Computed values

Q: What does PBEsol give for a RhCoZnSn(110) slab (space group F-43m) (4.3 Å thin film)?
A: The mean nearest-neighbour distance is 2.555 Å, the film thickness (nucleus to nucleus) is 2.708 Å and the smallest interatomic separation is 2.513 Å.

Q: What does r2SCAN give for a HfTa₂NbC₄(11-20) slab (space group R3m) (7.9 Å thin film)?
A: The mean nearest-neighbour distance is 2.144 Å, the film thickness (nucleus to nucleus) is 6.340 Å and the smallest interatomic separation is 2.071 Å.

Q: What does r2SCAN give for a Li₂PtO₃(010) slab (space group C2/m) (4.5 Å thin film)?
A: The mean nearest-neighbour distance is 1.899 Å, the film thickness (nucleus to nucleus) is 2.834 Å and the smallest interatomic separation is 1.852 Å.

Q: What does HSE06 give for a Ga₃PAs₂(010) slab (space group Cc) (17.8 Å thin film)?
A: The mean nearest-neighbour distance is 2.388 Å, the film thickness (nucleus to nucleus) is 16.36 Å and the smallest interatomic separation is 2.328 Å.

Task: estimate the r2SCAN result for the (100) surface of Ta2AuAl (space group I4/mmm) (7.8 Å film).
Answer: mean nearest-neighbour distance 2.708 Å, film thickness (nucleus to nucleus) 5.753 Å and smallest interatomic separation 2.656 Å

Q: What does r2SCAN give for a Ru₃Ni(11-20) slab (space group P-6m2) (6.7 Å thin film)?
A: The mean nearest-neighbour distance is 2.480 Å, the film thickness (nucleus to nucleus) is 5.247 Å and the smallest interatomic separation is 2.357 Å.

Task: estimate the r2SCAN result for the (110) surface of TaNb4CN4 (space group I4mm) (8.8 Å film).
Answer: mean nearest-neighbour distance 2.153 Å, film thickness (nucleus to nucleus) 7.120 Å and smallest interatomic separation 2.097 Å

Q: What does r2SCAN give for a Zr₂MoB₆(10-10) slab (space group P6/mmm) (9.3 Å thin film)?
A: The mean nearest-neighbour distance is 1.982 Å, the film thickness (nucleus to nucleus) is 7.876 Å and the smallest interatomic separation is 1.665 Å.

Task: estimate the r2SCAN result for a TiRhSi(100) slab (space group Pnma) (12.4 Å thin film).
Answer: mean nearest-neighbour distance 2.443 Å, film thickness (nucleus to nucleus) 11.38 Å and smallest interatomic separation 2.287 Å

Q: What does r2SCAN give for a PtCu₄Ga(11-20) slab (space group P-3m1) (6.2 Å thin film)?
A: The mean nearest-neighbour distance is 2.480 Å, the film thickness (nucleus to nucleus) is 4.606 Å and the smallest interatomic separation is 2.416 Å.

Task: estimate the PBEsol result for a (010) surface slab of Y₂PtGa₂ (about 8 Å thick, orientation given in the ordered crystal's axes, with germanium in place of the outermost gallium).
Answer: mean nearest-neighbour distance 2.679 Å, vertical distance between the top and bottom atoms 6.827 Å and nearest-neighbour separation between a substitutional atom and the host film 2.583 Å

Task: estimate the r2SCAN result for a SrNiCu₂(10-10) slab (space group R-3m) (4.7 Å thin film).
Answer: mean nearest-neighbour distance 2.502 Å, film thickness (nucleus to nucleus) 4.593 Å and smallest interatomic separation 2.332 Å

Task: estimate the r2SCAN result for an YScRuAg(110) slab (space group P4mm) (11.7 Å thin film).
Answer: mean nearest-neighbour distance 2.770 Å, film thickness (nucleus to nucleus) 9.794 Å and smallest interatomic separation 2.588 Å

Task: estimate the PBEsol result for a CrCo₂(001) slab (space group Cmcm) (7.8 Å thin film) (remark: doubtful).
Answer: mean nearest-neighbour distance 2.353 Å, film thickness (nucleus to nucleus) 5.875 Å and smallest interatomic separation 2.330 Å

Q: What does r2SCAN give for a Ca₂Mg₅Y(100) slab (space group I4/mmm) (10.7 Å thin film)?
A: The mean nearest-neighbour distance is 3.197 Å, the film thickness (nucleus to nucleus) is 8.396 Å and the smallest interatomic separation is 3.024 Å.

Task: estimate the r2SCAN result for the (001) surface of Zr6NO2 (space group Pnnm) (14.6 Å film).
Answer: mean nearest-neighbour distance 2.227 Å, film thickness (nucleus to nucleus) 12.94 Å and smallest interatomic separation 2.118 Å

Q: What does r2SCAN give for a HfZrAsP(11-20) slab (space group P-3m1) (9.2 Å thin film)?
A: The mean nearest-neighbour distance is 2.541 Å, the film thickness (nucleus to nucleus) is 7.809 Å and the smallest interatomic separation is 2.446 Å.

Q: What does r2SCAN give for a MgTiN₂(10-10) slab (space group R-3m) (6.1 Å thin film)?
A: The mean nearest-neighbour distance is 1.945 Å, the film thickness (nucleus to nucleus) is 5.147 Å and the smallest interatomic separation is 1.777 Å.

Task: estimate the r2SCAN result for a BaPd₂InGe(100) slab (space group P4/nmm) (9.0 Å thin film).
Answer: mean nearest-neighbour distance 2.711 Å, film thickness (nucleus to nucleus) 7.003 Å and smallest interatomic separation 2.446 Å

Q: What does r2SCAN give for a HfSbTe(100) slab (space group Immm) (5.8 Å thin film)?
A: The mean nearest-neighbour distance is 2.862 Å, the film thickness (nucleus to nucleus) is 4.697 Å and the smallest interatomic separation is 2.759 Å.

Task: estimate the PBEsol result for a (010) surface slab of OsTe₂ (about 13 Å thick, with sulfur in place of the outermost tellurium).
Answer: mean nearest-neighbour distance 2.508 Å, vertical distance between the top and bottom atoms 10.68 Å and nearest-neighbour separation between a substitutional atom and the host film 2.312 Å

Q: What does r2SCAN give for the (100) surface of SrTaIr (space group P4/nmm) (4.5 Å film)?
A: The mean nearest-neighbour distance is 2.649 Å, the film thickness (nucleus to nucleus) is 3.122 Å and the smallest interatomic separation is 2.405 Å.

Q: What does PBEsol give for a (0001) film of Ir3Rh (about 11 Å thick, with Cu for the outermost Ir)?
A: The mean nearest-neighbour distance is 2.632 Å, the vertical distance between the top and bottom atoms is 8.628 Å and the nearest-neighbour separation between a substitutional atom and the host film is 2.619 Å.

Task: estimate the r2SCAN result for a Ti₄Fe₂As₃(010) slab (space group Amm2) (11.1 Å thin film) (remark: doubtful).
Answer: mean nearest-neighbour distance 2.499 Å, film thickness (nucleus to nucleus) 10.11 Å and smallest interatomic separation 2.379 Å